Calculated properties

With rev-vdW-DF2//r2SCAN+rVV10, we obtain for the reaction GaCl3(g) → GaCl2* + Cl* (dissociative adsorption; GaCl2 goes to the Si rest atom and Cl to the Si adatom) at an adatom and the nearest rest atom (bare Si and bare Si) on clean Si(111)-(2×2) with adatoms (1.54 nm² surface cell) (remark: not checked against measurements) an adsorption energy before reaction (negative if bound) of -2.09 eV and a reaction energy (from the separated reactants to the product) of -2.37 eV. Calculations on the reaction [C4H10O3P]* + Mo(CO)6 → [C4H10O3P]Mo(CO)5* + CO at a full inhibitor layer of butylphosphonic acid (bound by BuPO3H2 + OH* → PC4H10O3* + H2O; 3.4 per nm²), less one molecule per cell, on amorphous SiO2 with 4.1×10¹⁴ OH/cm² (1.45 nm² supercell) with r2SCAN+rVV10 (remark: not checked against measurements; an unconfirmed saddle; one patch of a glass that a learned potential made; the slab has a lower form) yield a transition-state energy (relative to the separated reactants) of 0.40 eV and an activation barrier (from the adsorbed state) of 1.25 eV. Calculations on the gas-phase dissociative ionization e⁻ + BMe2(NH2) → BMe2⁺ + NH2 + 2 e⁻ with B2GP-PLYP-D3(BJ)//ωB97X-D3(BJ) (remark: not checked against measurements) yield a thermochemical threshold energy at 0 K of 11.75 eV. Calculations on intact adsorbed PH3 on amorphous Al2O3 with 7.2 F per nm² (coverage 0.90 per nm²) with r2SCAN on r2SCAN+rVV10 geometries (remark: one small patch, and a learned potential made the glass; the surface is metastable, as it has a lower form) yield a shift of the vacuum level by the adsorbate (relative to the adsorbate-free surface) of -0.94 eV. With PBEsol, we obtain for epitaxial Pt strained to the in-plane lattice of Al(111) (remark: the same calculation in r2SCAN+rVV10 missed its lab check on wetting; the program warned about an electronic state) a binding energy per atom of the first monolayer against free atoms (positive if bound) of 7.23 eV. With CCSD(T)//ωB97X-D3(BJ), we obtain for the gas-phase dissociative electron attachment e⁻ + InMe(NHMe) → InMe⁻ + NHMe (remark: not checked against measurements) a thermochemical threshold energy at 0 K of 1.16 eV. With ωB97M-V//ωB97X-D3(BJ), we obtain for the gas-phase dissociation EtPO3H2⁺ → CH3CHP(O)(OH)2⁺ (rearranged) + H (parent molecule: ethylphosphonic acid) (remark: not checked against measurements) a dissociation energy at 0 K of 0.49 eV. With r²SCAN, we obtain for an In atom (neighbours O at 2.10, 2.16, 2.17, 2.18, 2.23 and 2.30 Å; nearest metal Zn at 3.11 Å; 3.36 Å from the defect) at interstitial H (charge 0; as H on metal; nearest metals Zn at 1.7 Å, In at 1.8 Å, Zn at 2.7 Å, Ga at 3.3 Å and In at 3.4 Å) in amorphous multicomponent oxide with In, Ga and Zn cations in a mole ratio of 1:1:2 (remark: a learned potential made the glass; the structure isn't a minimum in HSE06; this method's Ga and In couplings were 30 to 70% too small in two measured radicals; the isotropic part lacks core polarization; this form is never the stable one in HSE06) an isotropic ¹¹⁵In hyperfine coupling of -75.1 MHz, a principal ¹¹⁵In hyperfine value (smallest in size) of -74.2 MHz, a principal ¹¹⁵In hyperfine value (middle in size) of -74.9 MHz and a principal ¹¹⁵In hyperfine value (largest in size) of -76.2 MHz. With r2SCAN with a full core hole, we obtain for an O atom (neighbours Ga at 1.79 Å (which has 4 O), Zn at 1.93 Å (4 O), Zn at 1.94 Å (4 O)) in InGaZnO4 in the amorphous state (undefected host, quenched structure no. 8, broadening width 1 eV, energies corrected to reproduce the experimental peak in ZnO) (remark: such values missed their lab check; a learned potential made the glass) an onset of the O K-edge absorption (where the cross-section reaches 0.25 Mb) of 532.27 eV, a centroid of the O K-edge absorption (over 528 to 548 eV) of 538.60 eV, a peak energy of the O K-edge absorption (1st of 2 peaks) of 537.6 eV and a peak energy of the O K-edge absorption (2nd of 2 peaks) of 545.7 eV. With ωB97M-V//ωB97X-D3(BJ), we obtain for the gas-phase dissociation Pd(allyl)⁻ (rearranged) → Pd + allyl⁻ (remark: not checked against measurements) a dissociation energy at 0 K of 1.77 eV. Calculations on a missing zinc atom in wurtzite zinc oxide (charge +1, spin 3/2, about C3v symmetry, nucleus: Zn with 4 O at 1.96 to 1.98 Å, 3.58 Å from the atom with the most spin, mean of 3 alike) with HSE06 yield a quadrupole coupling eQVzz/h of ⁶⁷Zn of -1.83 MHz, a field-gradient asymmetry η of 0.46, a net spin on the atom (in its Voronoi cell) of -0.001 electrons, a net p spin on the atom (in its PAW sphere) of -0.001 electrons and a net d spin on the atom (in its PAW sphere) of 0.001 electrons. Calculations on gaseous AsH2(NMe2) (name: (dimethylamino)arsine) with ωB97M-V//ωB97X-D3(BJ) yield a N 2p share of the orbital emptied by vertical ionization of 69 %, a H 1s share of the orbital emptied by vertical ionization of 23 % and a root-mean-square radius of the orbital emptied by vertical ionization of 1.5 Å. With ωB97M-V//ωB97X-D3(BJ), we obtain for the gas-phase dissociative ionization e⁻ + Al(NEt2) → Al⁺ + NEt2 + 2 e⁻ (remark: not checked against measurements) a thermochemical threshold energy at 0 K of 9.39 eV. With HSE06 on r2SCAN geometries (VASP), we obtain for Sb_Al at the (111) intrinsic stacking fault in cubic aluminum phosphide in F-43m, no. 216 (net charge 0 e) (remark: not checked against measurements) a segregation energy (on the site nearest the fault plane, negative if bound) of -0.218 eV. Calculations on cubic germanium in Fd-3m, no. 227 (under [110] uniaxial tensile stress) with RPBE yield a true tensile stress (at 15% tensile strain) of 9.79 GPa, a true tensile stress (at 17.5% tensile strain) of 10.3 GPa, a true tensile stress (at 20% tensile strain) of 10.5 GPa, a true tensile stress (at 22.5% tensile strain) of 10.6 GPa, a true tensile stress (at 25% tensile strain) of 10.7 GPa and a true tensile stress (at 27.5% tensile strain) of 10.4 GPa. With r²SCAN, we obtain for the Σ37 (610)[001] symmetric tilt grain boundary in rock-salt TiN a shortest N-N distance of 2.82 Å, a shortest N-Ti distance of 1.91 Å and a shortest Ti-Ti distance of 2.80 Å. With ωB97X-D3(BJ), we obtain for gaseous IrF2 (name: iridium difluoride) a harmonic wavenumber (mode 1 of 4 in ascending order) of 172 cm-1, a harmonic wavenumber (mode 2 of 4 in ascending order) of 174 cm-1, a harmonic wavenumber (mode 3 of 4 in ascending order) of 683 cm-1 and a harmonic wavenumber (mode 4 of 4 in ascending order) of 691 cm-1. Calculations on baddeleyite-type TiO2 with 4 Hf for Ti in 8 formula units (one SQS supercell relaxed to zero stress, P1 symmetry) with r2SCAN+rVV10 (remark: not checked against measurements; functionals give different forms of the baddeleyite-type cell; the baddeleyite-type cell's phonons weren't tested) yield a mean bond length of Hf of 2.110 Å, an effective coordination number of Hf of 6.5, a mean bond length of Ti of 1.935 Å and an effective coordination number of Ti of 5.2. With ωB97M-V//ωB97X-D3(BJ), we obtain for gas-phase fragmentation of the SiHFBr⁻ anion to F⁻ and neutral SiHBr (remark: not checked against measurements) a dissociation energy at 0 K of 3.91 eV. With B2GP-PLYP-D3(BJ)//ωB97X-D3(BJ), we obtain for the gas-phase ion-pair formation e⁻ + AlH(NEtMe) → Al(NEtMe)⁺ + H⁻ + e⁻ (remark: not checked against measurements) a thermochemical threshold energy at 0 K of 8.93 eV. With HSE06, we obtain for wurtzite GaN with Er on 50% of the cation sites (stress-free, one quasi-random Ga24Er24N48 cell, single domain) (remark: not checked against measurements) an elastic constant C11 of 203 GPa, an elastic constant C12 of 120 GPa, an elastic constant C13 of 114 GPa, an elastic constant C33 of 165 GPa and an elastic constant C44 of 70 GPa. With r2SCAN+rVV10, we obtain for epitaxial Rh strained to the in-plane lattice of W(100) (remark: this method missed its lab check on wetting; the slab's magnetism may be an artefact) an energy per atom to add monolayer 1 from the unstrained bulk metal (negative if it wets) of -1.33 eV, an energy per atom to add monolayer 2 from the unstrained bulk metal of 0.35 eV, an energy per atom to add monolayer 3 from the unstrained bulk metal of 0.26 eV, a change in surface energy from the first monolayer, against the bulk metal of -2.13 J/m², a binding energy per atom of the first monolayer against free atoms (positive if bound) of 7.12 eV and an energy per atom to bury the first monolayer under the substrate's top layer of 1.88 eV. Calculations on the reaction Et2S → C4H9S* + H* (by C-H scission; Et2S = diethyl sulfide) on Ru (0001), bare (1.01 nm² supercell) with r2SCAN+rVV10 yield a C-H distance at the transition state (a bond that the reaction breaks) of 1.45 Å, a lower bound on the transition state's imaginary frequency of 884 cm-1 and a zero-point correction to the transition-state energy (relative to the separated reactants) of -0.16 eV. With HSE06, we obtain for an N(Si)2 dangling-bond defect near the interfaces of Si3N4 with the polar faces of Al0.25Ga0.75N (3.3 Å into the amorphous Si3N4 from interface 1, the metal face, (0001), of Al0.25Ga0.75N against Si3N4, total charge 0, reaction: N-H + H′2 → N-H′ + HH′) (remark: one path at one site in one model; not checked against measurements) a forward barrier of 1.81 eV, a reverse barrier of 1.81 eV and a reaction energy (final less initial state) of 0.00 eV. Calculations on ion-pair dissociation of gaseous AuH into Au⁺ and H⁻ by electron impact with ωB97M-V//ωB97X-D3(BJ) (remark: not checked against measurements; unsure, as CCSD(T) disagrees) yield a thermochemical threshold energy at 0 K of 11.10 eV. Calculations on the solute Au on the (111) surface of Ni in Fm-3m (unreconstructed, with the A step (close-packed, with a square microfacet), on the vicinal (557) surface with terraces 12.0 Å wide, one Au per 7.3 Å of step, with Au attached to the step as an adatom) with r2SCAN+rVV10 on rescaled PBEsol geometries yield a magnetic moment of Au of 0.0 μB. Calculations on the gas-phase dissociative electron attachment e⁻ + AlH(NMe2)2 → AlH(NMe2)⁻ + NMe2 with B2GP-PLYP-D3(BJ)//ωB97X-D3(BJ) (remark: not checked against measurements) yield a thermochemical threshold energy at 0 K of 2.97 eV. With r²SCAN, we obtain for a Ti atom (bonded to 3 O at 1.83 to 1.98 Å and 2 N at 2.05 to 2.08 Å; 0.8 Å outside the electrode's outer plane) in a stack of MIM structure with a monoclinic HfO2(010) dielectric, TiN(001) electrodes and 7.5 × 10¹⁴ cm⁻² of excess O (remark: one small model of the interface) a Bader charge of Ti (ground state) of 2.19 e. With r2SCAN-D4//ωB97X-D3(BJ), we obtain for InFBr → InF + Br (gas phase) (remark: not checked against measurements) a bond dissociation energy at 0 K of 1.50 eV. With RPBE//rev-vdW-DF2, we obtain for the reaction Cu(Me-amd)* + O* → Cu* + CH3NC(CH3)(O)NCH3* on Cu(111) (Me-amd: N,N'-dimethylacetamidinate) (remark: this method puts whole depositions too far uphill) a reaction energy (each species adsorbed separately) of 1.37 eV. With r2SCAN+rVV10, we obtain for the reaction Si-Si + H2 → Si-H + H-Si of one molecule with one Si-Si bond in hydrogenated a-SiC containing 42 atom % H (Si40C44H60 supercell) (at one 2.29 Å bond picked for a low transition state, with the attacked Si bonded to 2 C and 2 Si, and the leaving Si to 1 H, 2 C and 1 Si at angles of 94°, 107° and 116° to the bond, in the product) (remark: the glass is a bond-switching model; other bonds change too) a distance from the attacked Si to the leaving Si of 3.16 Å, a distance from the attacked Si to the molecule's attacking H of 1.51 Å, a distance from the molecule's attacking H to the transferred H of 2.51 Å and a distance from the leaving Si to the transferred H of 1.49 Å. Calculations on H_i defect in amorphous Ga-Zn oxide, cation ratio Ga:Zn = 1:1 (independent structural model 2 with 162 atoms) with HSE06 + transition-state theory with r2SCAN prefactors (remark: a learned potential made the glass; the activation energy is too high, to judge by measurements) yield an activation energy of the defect's diffusivity (charge +1, 100 to 400 °C) of 1.14 eV and a log10 of the diffusivity's Arrhenius prefactor in cm²/s (charge +1, 100 to 400 °C) of -1.2.